DFT results

formula, system, functional, remark, vibrational frequency in the harmonic approximation [cm-1]
otherwise H-covered Si(001)-2×1, "band of the symmetric stretch of H bonded to B and Si (mixed with the antisymmetric stretch of H bonded to B and Si; one mode per cell) at the reacting site after the step B2H6(g) → BH3* + BH3(g) (at the two atoms of one dimer (bare Si and bare Ge)), 2.4 nm² cell", rev-vdW-DF2, the product may have lower forms, 1632
α-cristobalite SiO2(101) with 4.9 single silanols per nm², "band of the bend of CH bonded to two C and Ru (the 2nd highest in wavenumber of 5 such; one mode per cell) at the reacting site after the step O-H* + RuCp2 → O-Ru(C5H5)* + CpH, 1.6 nm² cell", rev-vdW-DF2, such values missed their lab check in r2SCAN+rVV10; the product may have lower forms, 1223